DFT results

## PbAgOF (No. 129)
GGA-PBE results
calculated E_gap: 0.99 eV